* Be3CdHg3S7 (R3m), +1% uniaxial strain along [0001], other dimensions held: SevenNet-0 (machine-learned potential) energy relative to the unstrained cell 0.827 meV/atom, uniaxial stress, positive in tension 1.246 GPa
* MgHCl (P63/mmc), +2.25% biaxial strain in the (11-20) plane, other dimensions held: PET-OMat-S (machine-learned potential) energy relative to the unstrained cell 4.519 meV/atom, mean in-plane stress, positive in tension 1.623 GPa
* Cs4CdSc2Cl12 (No. 166), +3.38% shear strain between [11-20] and [1-100]: PET-MAD-S 1.6 (machine-learned potential) energy relative to the unstrained cell 1.432 meV/atom, shear stress 0.445 GPa
* BaIn2O4 (No. 11), +1.6% biaxial strain in the (100) plane: SevenNet-0 (machine-learned potential) energy relative to the unstrained cell 4.286 meV/atom, mean in-plane stress, positive in tension 2.535 GPa
* Ir3Al (I4/mcm), -1% biaxial strain in the (001) plane: PET-MAD-S 1.6 (machine-learned potential) energy relative to the unstrained cell 4.601 meV/atom, mean in-plane stress, positive in tension -5.450 GPa
* C4H20Cl6Ir2O6 (No. 2), -0.8% biaxial strain in the (001) plane: r2SCAN+D3(BJ) energy relative to the unstrained cell 0.141 meV/atom, mean in-plane stress, positive in tension -0.247 GPa
* θ-Al2Cu, -2.4% biaxial strain in the (100) plane: DFT-PBEsol (remark: doubtful) energy relative to the unstrained cell 12.06 meV/atom
* Ca6SnSiO2 (No. 123), +2.4% biaxial strain in the (110) plane, other dimensions held: DFT-PBEsol energy relative to the unstrained cell 10.35 meV/atom, mean in-plane stress, positive in tension 3.250 GPa
* CsNaZnS2 (No. 15), +1.5% uniaxial strain along [100]: MACE-MPA-0+D3(BJ) (machine-learned potential) energy relative to the unstrained cell 0.313 meV/atom, uniaxial stress, positive in tension 0.263 GPa
* antiperovskite Ca3SnO, +1.5% biaxial strain in the (110) plane: SevenNet-l3i5 (machine-learned potential) energy relative to the unstrained cell 3.505 meV/atom, mean in-plane stress, positive in tension 1.609 GPa
* KAuPSe3 (No. 12), +2.4% uniaxial strain along [100], other dimensions held: DFT-PBEsol energy relative to the unstrained cell 1.206 meV/atom, uniaxial stress, positive in tension 0.665 GPa
* InGa2 (No. 139), +3% biaxial strain in the (001) plane: DFT-r2SCAN (remark: doubtful: the k-mesh, or the interpolation on it, may be too coarse) energy relative to the unstrained cell 9.863 meV/atom, mean in-plane stress, positive in tension 2.103 GPa
* V4Pd4AgAu3 (C2), +0.5% biaxial strain in the (001) plane: MACE-MPA-0 (machine-learned potential) energy relative to the unstrained cell 0.302 meV/atom, mean in-plane stress, positive in tension 0.612 GPa
* La2Ni4CoSi3 (No. 115), +3.6% shear strain between [100] and [001]: MACE-MPA-0 (machine-learned potential) energy relative to the unstrained cell 2.702 meV/atom, shear stress 1.490 GPa
* AsSe (No. 14), +1% uniaxial strain along [010]: MACE-MPA-0+D3(BJ) (machine-learned potential) energy relative to the unstrained cell 0.159 meV/atom, uniaxial stress, positive in tension 0.184 GPa
* HfTiSi4 (No. 22), +2.4% biaxial strain in the (001) plane, other dimensions held: MACE-MPA-0 (machine-learned potential) energy relative to the unstrained cell 17.64 meV/atom, mean in-plane stress, positive in tension 7.122 GPa
* β-Nb2C (P-31m), -2% uniaxial strain along [11-20]: PET-OMAD-S (machine-learned potential) energy relative to the unstrained cell 4.119 meV/atom, uniaxial stress, positive in tension -4.794 GPa
* LaMnSiN (No. 129), -2.4% uniaxial strain along [001]: PET-OMat-S (machine-learned potential) energy relative to the unstrained cell 5.580 meV/atom, uniaxial stress, positive in tension -4.746 GPa
* MnRh2In (No. 123), -1% biaxial strain in the (001) plane: SevenNet-0 (machine-learned potential) energy relative to the unstrained cell 1.009 meV/atom, mean in-plane stress, positive in tension -0.995 GPa
* WPt4 (No. 87), +2.4% biaxial strain in the (110) plane: EAM (force field) energy relative to the unstrained cell 7.292 meV/atom, mean in-plane stress, positive in tension 2.566 GPa
* MgHg3S2Se2 (No. 160), +1% biaxial strain in the (0001) plane: MACE-MPA-0 (machine-learned potential) energy relative to the unstrained cell 1.409 meV/atom, mean in-plane stress, positive in tension 0.800 GPa
* SnGeSeTe (No. 160), +3% uniaxial strain along [0001]: rVV10 energy relative to the unstrained cell 2.124 meV/atom, uniaxial stress, positive in tension 0.757 GPa
* Ru2Al3 (No. 139), +0.75% uniaxial strain along [100]: r2SCAN-L energy relative to the unstrained cell 0.709 meV/atom, uniaxial stress, positive in tension 1.974 GPa
* Ne (Im-3m), +1% biaxial strain in the (001) plane: DFT (LDA) energy relative to the unstrained cell 0.052 meV/atom, mean in-plane stress, positive in tension -0.052 GPa
* C13H10N4O5 (No. 5), +1.5% biaxial strain in the (010) plane: r2SCAN+D3(BJ)-ATM energy relative to the unstrained cell 0.386 meV/atom, mean in-plane stress, positive in tension 0.400 GPa
* Ga2IBr (No. 12), -0.8% biaxial strain in the (001) plane: rev-vdW-DF2 energy relative to the unstrained cell 0.733 meV/atom, mean in-plane stress, positive in tension -0.356 GPa
* Ca2Ni6Cu3Ag (No. 44), -1.5% uniaxial strain along [001]: MACE-MPA-0 (machine-learned potential) energy relative to the unstrained cell 1.369 meV/atom, uniaxial stress, positive in tension -1.994 GPa
* Nb3B4 (No. 71), +2.4% uniaxial strain along [100]: PET-OMat-S (machine-learned potential) energy relative to the unstrained cell 8.621 meV/atom, uniaxial stress, positive in tension 10.53 GPa
* RbIrSbO6 (No. 149), +3.6% shear strain between [11-20] and [0001]: DFT-PBEsol (remark: doubtful) energy relative to the unstrained cell 0.785 meV/atom, shear stress 0.400 GPa
* BaMg2Si2O7 (No. 15), +4.5% biaxial strain in the (001) plane, other dimensions held: PET-MAD-S 1.6 (machine-learned potential) energy relative to the unstrained cell 16.07 meV/atom, mean in-plane stress, positive in tension 2.805 GPa
* La2Pd4GaAl3 (No. 115), -3.6% uniaxial strain along [001]: PET-OMAD-S (machine-learned potential) energy relative to the unstrained cell 0.955 meV/atom, uniaxial stress, positive in tension -0.743 GPa
* C3Si (Pmma), +4.5% biaxial strain in the (001) plane, other dimensions held: GFN1-xTB (tight binding) energy relative to the unstrained cell 64.02 meV/atom, mean in-plane stress, positive in tension 25.18 GPa